crystal; case; theory; density of states within about 0.2 eV of the Fermi level [states/eV per atom]; mean Fermi velocity [10⁵ m/s]; energy relative to the unstrained cell [meV/atom]; mean in-plane stress, positive in tension [GPa]
zinc-blende cobalt mononitride; biaxial ε∥ = -1%, (110) plane; BLYP; 0.776; 4.691; 1.555; -2.538